Computed values

Calculations on a neutral Hf vacancy (site 3 of 4) in Hf4SnSe9Te [Cm] (30-atom cell) with rVV10 yield a density of states within about 0.4 eV of the Fermi level of 0.352 states/eV per atom.
With r²SCAN+rVV10, we obtain for a neutral Mn vacancy in TaMnPt2 [P4/mmm] (32-atom cell, from the pure elements) a formation energy of 2.36 eV.
With PET-MAD-S 1.6 (machine-learned potential), we obtain for Pd3Au3Ga2 [#189] a bulk modulus of 132 GPa.
Calculations on a neutral yttrium monovacancy (site 3 of 4) in ordered Y3Sc0.5Al0.5N4 [#10] (32-atom simulation cell, with respect to the elemental phases) with r²SCAN yield a formation energy of 8.98 eV.
With HSE, we obtain for Cl substituting for Se (next to 6 La) in La4YSe5 [I4/mmm] (1 in 25) a density of states within about 0.4 eV of the Fermi level of 0.432 states/eV per atom.
Calculations on the AuAsTe (001) surface [#12] (13.1 Å thin film) with GGA-PBEsol yield a surface energy of 0.28 J/m².
Calculations on the La2PdZn (110) surface [#11] (10.6 Å thin film) with HSE (remark: doubtful: it includes the strain energy of another functional's geometry) yield a surface energy of 1.00 J/m².
With vdW-DF2, we obtain for the CaNiO3 (100) surface [#140] (7.6 Å thin film) a calculated band gap of 0.00 eV.
Calculations on neutral interstitial ruthenium in La8RuIrPt2 [#10] (24-atom simulation cell, with respect to the elemental phases) with GGA-PBEsol yield a formation energy of -0.38 eV.
With PET-MAD-S 1.6 (machine-learned potential), we obtain for Hf4C3N [P4/mmm] (remark: without LO-TO splitting) a highest zone-center phonon of 600 cm⁻¹.
With GGA-PBEsol, we obtain for a selenium substitutional on chlorine in LiBaInCl6 [#149] (dopant: Se, 5.56%) a net spin moment of the cell of 1 μB and a largest spin moment on one atom of 0.607 μB.
Calculations on the Ca4Ag2ZnGa (11-20) surface [#166] (5.1 Å thin film) with r²SCAN yield a density of states within about 0.2 eV of the Fermi level of 0.752 states/eV per atom.
Calculations on a bromine substitutional on selenium (next to 2 In, 1 Sb and 1 Se) in InSbSe4 [#10] (1-in-16 replacement) with SCAN+rVV10 (remark: doubtful: it relaxed to a cell whose proportions differ from the given one's by over 8%) yield a density of states within about 0.4 eV of the Fermi level of 0.243 states/eV per atom.
Calculations on a neutral arsenic monovacancy (site 2 of 3) in Ga5AlP3As3 [#156] (36-atom supercell) with DSH yield a calculated widest gap near the Fermi level of 0.319 eV and a calculated gap between filled and empty levels of 0.000 eV.
With GGA-PBEsol, we obtain for the MoCoNi2 (100) surface [#139] (5.2 Å thin film) a magnetic moment of 0.24 μB per atom.
With r²SCAN, we obtain for Hf2VIn [P4/mmm] a density of states within about 0.4 eV of the Fermi level of 1.038 states/eV per atom.